Within r²SCAN+D3(BJ), vanadium titanium selenide (VTi₂Se₆) (No. 148) (on the lattice of SnTi2Se6) is found to have a density of states within about 0.2 eV of the Fermi level of 0.376 states/eV per atom, a spin polarisation near the Fermi level of 63.50 % and a largest spin moment on one atom of 1.520 μB.

MgLaSn (P4/nmm) was studied in rSCAN, where its density of states within about 0.2 eV of the Fermi level equals 0.861 states/eV per atom.

Within hybrid DFT (HSE06), BePb₃N₂O (No. 123) is found to have a density of states within about 0.2 eV of the Fermi level of 0.175 states/eV per atom.

Within BLYP, the Sc-Ti-Pt-Al compound ScTiPt₄Al₂ (No. 123) is found to have a density of states within about 0.2 eV of the Fermi level of 0.586 states/eV per atom.

Within DFT (r2SCAN), zirconium nickel phosphide (ZrNiP) (No. 194) is found to have a density of states within about 0.2 eV of the Fermi level of 0.514 states/eV per atom, a Drude plasma energy (mean over directions) of 4.178 eV, a Drude plasma energy (in the basal plane) of 3.926 eV, a Drude plasma energy (along c) of 4.642 eV, a resistivity times mean free path, ρλ (mean over directions) of 13.06 10⁻¹⁶ Ω m² and a resistivity times mean free path, ρλ (in the basal plane) of 14.10 10⁻¹⁶ Ω m².

the Mn-Ru-Ni-Al compound MnRuNiAl (No. 216) (+1.5% uniaxial strain along [001]) was studied in r²SCAN+rVV10, where its density of states within about 0.2 eV of the Fermi level equals 0.404 states/eV per atom, its mean Fermi velocity equals 1.901 10⁵ m/s, its spin polarisation near the Fermi level equals 77.84 %, its largest spin moment on one atom equals 3.473 μB, its energy relative to the unstrained cell equals 1.705 meV/atom and its uniaxial stress, positive in tension equals 2.810 GPa.

Within DFT (r2SCAN), the Zr-Ir-Zn compound ZrIr₂Zn (No. 123) (+0.75% biaxial strain in the (110) plane) is found to have a density of states within about 0.2 eV of the Fermi level of 0.221 states/eV per atom, a mean Fermi velocity of 5.988 10⁵ m/s, an energy relative to the unstrained cell of 2.172 meV/atom and a mean in-plane stress, positive in tension of 3.048 GPa.

Within DFT (r2SCAN), the Ta-W compound Ta₃W₅ (No. 229) is found to have a density of states within about 0.2 eV of the Fermi level of 0.507 states/eV per atom, a shear modulus (Hill average) of 96.30 GPa, a Young's modulus (Hill average) of 258.7 GPa, an elastic constant C11 of 429.1 GPa, an elastic constant C12 of 197.9 GPa and an elastic constant C44 of 85.20 GPa.

Within r²SCAN+D3(BJ)-ATM, barium titanium niobium oxide (Ba₂TiNbO₆) (No. 225) (at 4 GPa) is found to have a density of states within about 0.2 eV of the Fermi level of 0.212 states/eV per atom.

Within r²SCAN+SOC, the Hf-W-Sn compound HfWSn (No. 139) is found to have a density of states within about 0.2 eV of the Fermi level of 0.339 states/eV per atom.

Within WC, the V-Pd compound V₈Pd (No. 139) is found to have a density of states within about 0.2 eV of the Fermi level of 1.043 states/eV per atom.

Within vdW-DF-cx, Zr₂SiAsTe₂ (No. 115) is found to have a density of states within about 0.2 eV of the Fermi level of 0.264 states/eV per atom.

Within DFT-PBEsol, the Yb-Hg-Sn compound YbHgSn (No. 186) (+2% biaxial strain in the (0001) plane) (remark: doubtful: two programs disagree under PBEsol) is found to have a density of states within about 0.2 eV of the Fermi level of 1.562 states/eV per atom.

CsLiHgF6 (P312) was studied in DFT (r2SCAN), where its density of states within about 0.2 eV of the Fermi level equals 1.096 states/eV per atom.

iron arsenide (Fe₅As) (No. 65) was studied in DFT-PBEsol, where its density of states within about 0.2 eV of the Fermi level equals 0.863 states/eV per atom, its spin polarisation near the Fermi level equals 10.83 %, its shear modulus (Hill average) equals 81.12 GPa, its Young's modulus (Hill average) equals 212.8 GPa, its largest spin moment on one atom equals 2.345 μB and its Poisson's ratio (Hill average) equals 0.312.

Within DFT-PBEsol, lanthanum rhodium germanide (LaRhGe₃) (No. 107) is found to have a density of states within about 0.2 eV of the Fermi level of 0.318 states/eV per atom.

Sc2Ru4BCSi2 (Amm2) was studied in AM05, where its density of states within about 0.2 eV of the Fermi level equals 0.362 states/eV per atom.

Within HISS, LaAgZn2 (F-43m) (on the lattice of ScAgZn2) is found to have a density of states within about 0.2 eV of the Fermi level of 0.252 states/eV per atom and a mean Fermi velocity of 6.429 10⁵ m/s.

SnCd₂SiAs₄ (No. 121) (+1.2% uniaxial strain along [100]) was studied in DFT (r2SCAN), where its density of states within about 0.2 eV of the Fermi level equals 0.049 states/eV per atom, its energy relative to the unstrained cell equals 0.556 meV/atom and its uniaxial stress, positive in tension equals 0.573 GPa.

Within DFT (LDA), magnesium ruthenium copper silicide (MgRuCuSi) (No. 216) is found to have a density of states within about 0.2 eV of the Fermi level of 0.436 states/eV per atom and a mean Fermi velocity of 6.356 10⁵ m/s.

Within DFT (r2SCAN), magnesium chromium chloride (MgCrCl₆) (No. 148) is found to have a density of states within about 0.2 eV of the Fermi level of 0.514 states/eV per atom, a spin polarisation near the Fermi level of 98.83 %, a shear modulus (Hill average) of 21.61 GPa, a Young's modulus (Hill average) of 53.83 GPa, an elastic constant C11 of 61.01 GPa and an elastic constant C12 of 16.51 GPa.

Within hybrid DFT (HSE06), the Au-Sn compound AuSn₂ (No. 58) is found to have a density of states within about 0.2 eV of the Fermi level of 0.251 states/eV per atom.

Within DFT (r2SCAN), BaAu2Sb2 (P21/m) is found to have a density of states within about 0.2 eV of the Fermi level of 0.344 states/eV per atom.

Within DFT-PBEsol, cesium sodium calcium fluoride (Cs₂NaCaF₆) (No. 225) (at 6 GPa) is found to have a density of states within about 0.2 eV of the Fermi level of 1.758 states/eV per atom.